First-principles data

| crystal | symmetry | system | functional | result |
|---|---|---|---|---|
| Au3AsTe4 | I-42m | +1.5% biaxial strain in the (001) plane | LDA | average DOS within approximately ±0.2 eV of the Fermi level 0.483 states/eV per atom |
| Mo2W | P4/mmm | keeping the TaMo2 lattice | PBEsol | calculated energy gap 0.00 eV |
| AgAl3Ti4 | I4/mmm | - | PET-OMAD-S (machine-learned potential) | Hill shear modulus 54.15 GPa; E_VRH 139.5 GPa; max. Γ phonon freq. (computed cell) 330.3 cm^-1; ΔE_mix vs. P4/mmm TiAl and P4/mmm TiAg -2.442 meV atom⁻¹; Poisson's ratio (Voigt–Reuss–Hill average) 0.288; longitudinal wave velocity of the polycrystalline aggregate 6.054 km/s |
| In2Sc3N5 | C2/m | - | HSE06 | average In-site bond length (6 nearest neighbors) 2.306 Å |
| Al3NbO7 | Cmcm | - | r2SCAN+D3(BJ)-ATM | formation energy from the elements -2.84 eV/atom |
| CuV7 | Im-3m | - | PBEsol | calculated energy gap 0.00 eV |
| AlCoHfRu | F-43m | keeping the HfRuIrAl lattice | r²SCAN | magnetic moment per atom 0.00 μ_B/atom |
| PdPtSn4 | P4/mmm | - | r²SCAN | lowest q = 0 optical phonon frequency ν_opt (minus sign if imaginary) 66.68 cm^-1 |